Simulation summary

| Formula | Space group | Case | Theory | Remark | Result | experiment |
|---|---|---|---|---|---|---|
| Mg$_2$GeO$_4$ | #164 | neutral Mg-site vacancy (site 2 of 2), 28-atom supercell | PBE0 | - | computed largest spacing between adjacent energy levels near the Fermi level 3.632 eV; computed E$_{LUMO}$ − E$_{HOMO}$ 0.000 eV; cell spin magnetic moment 2 Bohr magnetons; largest on-site spin moment 0.302 Bohr magnetons | Mg2GeO4 (spinel, Fd-3m): optical gap = 5.1 eV (film, spectroscopic ellipsometry) |
| Lu | P63/mmc | (10-10) surface, 18.2 Å film | DFT-PBE | - | average nearest-neighbor distance 3.370 angstrom; slab thickness between the outermost nuclei 16.04 angstrom; closest atom–atom distance 3.308 angstrom | - |
| Ga3AlN3P | Cm | (010) surface, 5.0 Å film | r2SCAN+rVV10 | - | electron affinity χ 3.86 eV | - |
| MgGeN$_2$ | #160 | - | PET-MAD-S 1.6 (machine-learned potential) | without LO-TO splitting | maximum zone-center phonon frequency (no LO-TO splitting) 854 cm-1 | - |
| face-centered cubic Ti | - | neutral H interstitial defect, 27-atom host supercell, chemical potentials taken from the elemental phases | DFT-PBEsol | - | defect formation enthalpy ΔH$_f$ -0.82 eV | - |
| LaScTe | - | (100)-oriented film, thickness: approx. 9 Å, indexing: ordered cell, substitution: W for outermost Sc | DFT-PBE | - | average nearest-neighbor distance 2.852 angstrom; z$_{max}$ − z$_{min}$ of the atomic positions 7.548 angstrom; shortest interatomic distance between a substituted site and the remainder of the film 2.752 angstrom | - |
| PbSnSSe | R3m | (11-20) surface, 8.4 Å film | rev-vdW-DF2 | doubtful: it includes the strain energy of another functional's geometry | specific surface energy 0.40 J/m^2 | - |
| LuYO$_2$F$_2$ | #160 | - | DFT-PBEsol | - | lattice parameter along the a axis 3.742 angstrom; unit cell dimension c 18.68 angstrom | - |
| zinc blende InN | - | (110) slab, 8.8 Å thick film | DFT-PBE | - | electron affinity χ 4.71 eV | InN (P63mc): electron affinity = 5.7 eV |
| WMo2Si6 | C222 | (001) surface, 19.9 Å film | SevenNet-0 (machine-learned potential) | - | specific surface energy 0.94 J/m^2 | - |
| In$_4$GaAlN$_6$ | #156 | S incorporated on the N sublattice (site 4 of 6), 1 in every 18 substituted | DFT-PBE | doubtful: it includes the strain energy of another functional's geometry | substitutional energy 0.54 eV | - |
| MgCd$_4$Te$_5$ | #119 | - | DFT-PBEsol | - | lattice parameter along the a axis 4.596 angstrom; unit cell dimension c 32.25 angstrom | - |
| TiSnS$_4$ | - | isolated sheet | RPBE | - | E$_{vac}$ − E$_{VBM}$ 6.37 eV | - |
| Al2 Ga1 In1 Sb4 | Amm2 | cadmium replacing gallium (Cd_Ga), substituted fraction x = 1/4 | DFT-r2SCAN | - | lattice parameter along the a axis 4.448 angstrom; cell parameter along the b axis 8.827 angstrom; unit cell dimension c 12.63 angstrom; average distance from the impurity site to the 4 nearest atoms 2.816 angstrom; volumetric strain based on volume per atom 0.830 % | - |
| BaSr$_2$P$_2$O$_8$ | #166 | neutral Sr-site vacancy, 26-atom host supercell, chemical potentials taken from the elemental phases | WC | doubtful: it includes the strain energy of another functional's geometry | defect formation enthalpy ΔH$_f$ 10.00 eV | - |
| MgCu2-type SrAl2 | Fd-3m | Ba substituting for Sr, 25% Ba | PBE+D3 | - | D(E) averaged from about 0.4 eV below to about 0.4 eV above E$_F$ 0.506 states/eV per atom | - |
| MoSeTe | #187 | neutral Mo-site vacancy (next to 6 Se), 24-atom supercell | rev-vdW-DF2 | doubtful: the moment doesn't fit the electron count, so bands are partly filled on this k-mesh | cell spin magnetic moment 1.435 Bohr magnetons; largest on-site spin moment 0.222 Bohr magnetons | - |
| TaAsP | #12 | - | DFT-r2SCAN | - | closest atom–atom distance 2.382 angstrom | - |
| In$_3$GaSe$_4$ | #6 | isolated sheet, number of layers: 1 | DFT (LDA) | doubtful | E$_{vac}$ − E$_{VBM}$ 6.23 eV | - |
| Ta$_5$Si$_3$ | #69 | neutral Ta-site vacancy (4-fold site), 32-atom supercell, Si-rich conditions | DFT-PBEsol | doubtful: it includes the strain energy of another functional's geometry | defect formation enthalpy ΔH$_f$ 1.55 eV | - |
| Al$_2$NP | #160 | Te incorporated on the P sublattice, 1 in every 7 substituted | DFT-PBE | - | lattice parameter along the a axis 3.511 angstrom; unit cell dimension c 17.72 angstrom; average distance from the impurity site to the 4 nearest atoms 2.551 angstrom; volumetric strain based on volume per atom 2.965 % | - |
| Sn$_2$Ge$_3$Si$_7$ | #156 | P incorporated on the Si sublattice (site 6 of 7), dopant: P, 14.3% | LAK | - | D(E) averaged from about 0.4 eV below to about 0.4 eV above E$_F$ 0.140 states/eV per atom | - |
| InAlN$_2$ | #122 | Hg incorporated on the Al sublattice, 1 in every 10 substituted | TPSS | - | computed largest spacing between adjacent energy levels near the Fermi level 0.577 eV; computed E$_{LUMO}$ − E$_{HOMO}$ 0.000 eV | Al0.5In0.5N (alloy, wurtzite, P63mc): optical gap = 2.56 eV (film, sputtered on sapphire, degenerate n-type 10^20-10^21 cm-3, Burstein-Moss shifted) |
| corundum-type In$_2$O$_3$ | #167 | (0001) slab, 7.4 Å thick film | HSE06@PBE | - | computed band-gap energy 2.84 eV | bulk In2O3 (corundum (α), R-3c): optical gap = 3.7 eV |
| Mo$_2$AsP | #26 | - | DFT-PBE | - | D(E) averaged from about 0.2 eV below to about 0.2 eV above E$_F$ 0.590 states/eV per atom; isotropic shear modulus μ (Hill approximation) 94.37 GPa; VRH-averaged elastic modulus E 241.0 GPa | - |
| NaLiGaH2 | I4mm | - | DFT-PBE | - | lattice parameter along the a axis 3.012 angstrom; unit cell dimension c 14.36 angstrom; theoretical density 2.592 g cm⁻³; average nearest-neighbor distance 1.896 angstrom; closest atom–atom distance 1.794 angstrom | - |
| Ga$_2$AlN$_3$ | #156 | neutral N-site vacancy (site 4 of 6), 48-atom supercell | DFT-PBEsol | doubtful | cell spin magnetic moment 0.250 Bohr magnetons; largest on-site spin moment 0.015 Bohr magnetons | - |
| Hf$_4$TiCrC$_2$N$_4$ | #38 | - | DFT (LDA) | - | computed band-gap energy 0.00 eV | - |
| L11 NiCu | #166 | - | MACE-MPA-0 (machine-learned potential) | - | mean atomic volume 11.4 A^3/atom | - |
| CuAg$_3$ | #221 | - | DFT-r2SCAN | - | theoretical density 10.12 g cm⁻³; average nearest-neighbor distance 2.822 angstrom; mean nearest-neighbour (NN) distance of silver for a coordination number of 12 2.822 angstrom; mean nearest-neighbour (NN) distance of copper for a coordination number of 12 2.822 angstrom | - |
| Mo$_2$SeTe$_3$ | #156 | Br incorporated on the Te sublattice (site 1 of 3), 1 in every 12 substituted | rev-vdW-DF2 | - | computed largest spacing between adjacent energy levels near the Fermi level 0.450 eV; computed E$_{LUMO}$ − E$_{HOMO}$ 0.000 eV | - |
| alpha-CaH$_2$ | - | (010) slab, 3.6 Å thick film | HSE06@PBE | - | computed band-gap energy 4.85 eV | - |